Task: estimate the RPBE//rev-vdW-DF2 result for the reaction Zr(CH3)2Cp2* → Zr(cyclo[CCHCHCHCH])(CH3)2(Cp)* + H* on Al-terminated D023-ZrAl3(110).
Answer: apparent activation energy relative to the gas-phase reactant 1.33 eV

Task: estimate the r²SCAN on r²SCAN+rVV10 geometries result for the adsorbed product of the step O-SiH(NMe2)2* + H2O2 → O-Si(NMe2)2(OH)* + H2O (earlier: SiH(NMe2)3 binds at O-H and loses NMe2 as HNMe2) on α-cristobalite SiO2(101) with 4.9 single silanols per nm² (coverage 0.61 per nm²) (remark: the product may have lower forms).
Answer: ΔVL on adsorption with respect to the adsorbate-free substrate -0.64 eV

Task: estimate the harmonic transition-state theory on r²SCAN+rVV10//rev-vdW-DF2 result for the reaction NiCp(NO)* → Ni(Cp)* + NO* on Ni-terminated δ-Ni2Si(100) (axes b < a < c) precovered with 5.7 CH3 per nm² (slab cell with a surface area of 1.05 nm²) (remark: the same calculation in rev-vdW-DF2 missed its lab check on clean surfaces' barriers; the layer rearranges into a higher form than its reference, and a lower one may exist; DFT didn't follow the whole path; may be too fast, as any rise to the separated fragments isn't counted).
Answer: log10 k_fwd (s⁻¹) at 200 °C 4.8, log10 k_fwd (s⁻¹) at 300 °C 6.3, log10 k_fwd (s⁻¹) at 400 °C 7.4 and log10 of the probability of reaction per impinging gas molecule at 300 °C, provided the layer does not block it 0.0

Task: estimate the ωB97M-V//r²SCAN+rVV10 result for SiMe3Cl adsorbed on bare amorphous Al2O3 (coverage 0.90 per nm², intact) (remark: not checked against measurements; one small patch, and a learned potential made the glass; at best metastable, as a reacted form is lower in r2SCAN+rVV10).
Answer: adsorption energy (negative if bound) -0.93 eV

Task: estimate the transition-state theory on RPBE//r²SCAN+rVV10 result for the reaction NH2* + H2O2 → OOH* + NH3 (surface group's replacement) on AlN(10-10) with NH2 and H coadsorbed on all surface Al and N sites, respectively (one per site) (A_cell = 0.93 nm²) (remark: not checked against measurements; other bonds change too).
Answer: log10 of the barrier-crossing rate in s⁻¹ per vacant site from the gas phase at 100 °C and 1 Torr -11.5, log10 of the barrier-crossing rate in s⁻¹ per vacant site from the gas phase at 200 °C and 1 Torr -9.0, log10 of the barrier-crossing rate in s⁻¹ per vacant site from the gas phase at 300 °C and 1 Torr -7.3, log10 of the barrier-crossing rate in s⁻¹ per vacant site from the gas phase at 400 °C and 1 Torr -6.2 and log10 of the rate constant (s⁻¹) for reaction from the adsorbed state at 100 °C -1.8

Task: estimate the LAK with a full core hole on r²SCAN geometries result for an O atom (neighbours Ga at 1.90 Å (which has 4 O), Zn at 1.97 Å (4 O), Zn at 2.03 Å (3 O), In at 2.17 Å (5 O); 2.61 Å from the defect) at an O vacancy (charge 0; the missing O was bonded to 1 Ga and 3 Zn; nearest metals Ga at 1.6 Å, Zn at 1.7 Å, Zn at 1.8 Å, Zn at 2.7 Å and Zn at 3.0 Å) in amorphous In-Ga-Zn-O (In:Ga:Zn = 1:3:6) (broadened by 1 eV, energy scale aligned to the experimental peak of ZnO) (remark: such values missed their lab check; a learned potential made the glass).
Answer: E_onset (O K-edge, σ = 0.25 Mb) 532.51 eV, O K-edge absorption centroid position in the 528–548 eV window 538.72 eV, 1st peak energy in O K-XANES (of 2 peaks) 534.2 eV and position of the 2nd of 2 oxygen K-edge absorption peaks 539.5 eV

Task: estimate the PBEsol on rescaled r²SCAN geometries result for N in an interstitial position in Ta (Im-3m) (most favorable position, N 6-fold coordinated by Ta, with respect to N in gaseous N2) (remark: the same calculation in r2SCAN missed its lab check on heats of solution).
Answer: solution energy E_sol excluding zero-point energy -2.76 eV and zero-point-corrected dissolution energy (zero-point term from r²SCAN) -2.74 eV

Q: What does PBEsol give for the band of the C-H stretch of CH3 bonded to N (mixed with the antisymmetric C-H stretch of CH3 bonded to N; the higher in wavenumber of 2 such; 3 modes per cell) at the reacting site after the step Ti(NMe2)4 → Ti(NMe2)3* + NMe2* on clean Ir(111) (1.0 nm² per periodic cell) (remark: such values missed their lab check in r2SCAN+rVV10; the product may have lower forms)?
A: The intensity-weighted average harmonic wavenumber is 2919 cm-1.

Q: What does r²SCAN molecular dynamics give for the recoil ejection of Hf from the surface of monoclinic HfO2(-111), initially bare, with O replaced by 2 Br at 3.1 per nm² (kick along the outward normal to Hf, 5 Hf-O and 2 Hf-Br bonds to the surface, 2.43 Å below the highest atom, 1.31 nm² cell at 0 K) (remark: not checked against measurements; may be off, as the trajectory didn't conserve energy well)?
A: The estimated outward translational kinetic energy of emitted HfBr2O far from the surface, given a recoil of 18.24 eV is 1.31 eV.

Q: What does RPBE on rescaled r²SCAN geometries give for an unsupported (112) film with a thickness of 1.83 nm, made of Pt2Si (I4/mmm) (conduction along [1-10] at 300 K, 9 atomic planes thick) (remark: not checked against measurements)?
A: The ballistic electrical conductance per unit transverse length is 8.49 G₀/nm, the ballistic conductance per unit area is 0.354 ×10¹⁵ S/m², the area-normalized ballistic conductance relative to bulk is 0.665 and the conductivity ratio σ/σ_bulk assuming equal, constant relaxation times is 0.407.

Task: estimate the optB88-vdW//rev-vdW-DF2 result for Ni(tmeda)(C2H5)Cl adsorbed on Al-terminated NiAl(100) (tmeda: tetramethylethylenediamine) (remark: the same calculation in rev-vdW-DF2 missed its lab check; a bond is so stretched that an adsorbate may be little more than its pieces; a pose with a barely broken bond is lower; some starts fell apart, so it may be short-lived).
Answer: energy of formation from Ni(s), CH4(g), NH3(g), HCl(g) and H2(g) 4.31 eV

Q: What does LAK on r²SCAN geometries give for a Ga atom (bonded to 5 O; 2.72 Å from the defect) at interstitial H (charge +1; as a hydroxyl; nearest metals In at 2.4 Å, In at 2.4 Å, In at 2.7 Å, Ga at 2.7 Å and Ga at 2.9 Å) in amorphous ternary oxide containing indium and gallium in a mole ratio of 2 to 1 (remark: such values missed their lab check; a learned potential made the glass)?
A: The gallium-71 quadrupolar coupling C_Q is 8.5 MHz.

Task: estimate the RPBE result for threefold-coordinated Ge atom bonded to two Ge and one O, close to the HfO2/Ge(001) interface (0.4 Å into the Ge from interface 2, the lower (001) face of Ge against HfO2, total charge 0, reaction: Ge-H → H in one of that atom's back bonds) (remark: one path at one site in one model; not checked against measurements).
Answer: forward energy barrier 1.23 eV, energy of the transition state relative to the final state 0.53 eV and energy difference between final and initial states, E_f − Ei 0.70 eV

Task: estimate the PBEsol result for (Mg, Sn) co-doped layered hexagonal AlN with 8.33% Mg and 8.33% Sn on the cation sites, layers held flat (unstressed, disorder represented by a single Al40Mg4Sn4N48 quasirandom cell) (remark: not checked against measurements).
Answer: ΔE relative to wurtzite 188.0 meV per formula unit

Task: estimate the optB88-vdW//rev-vdW-DF2 result for the reaction Al(CH3)* → Al* + CH3* on Al/Co-terminated CoAl(110) precovered with 7.7 Al(CH3) per nm² (slab cell with a surface area of 0.91 nm²) (remark: this method puts whole depositions too far uphill).
Answer: ΔrE for separately adsorbed species 2.10 eV

Q: What does ωB97X-D3(BJ) give for the reactant complex of the gas-phase abstraction Zn(C2H5)2 + Cl → Zn(CH3CH)(C2H5) + HCl (doublet)?
A: The entropy relative to the separated reactants at 298 K and 1 bar is -101.6 J/(mol K), the r(Zn–Cl) for the extra bond linking the two reactants is 2.14 Å, the Zn-Cl Mayer bond order (extra bond between the reactants) is 0.98, the Hirshfeld charge of the first reactant fragment is 0.35 e and the net unpaired spin population on the atoms from the first reactant is 0.97.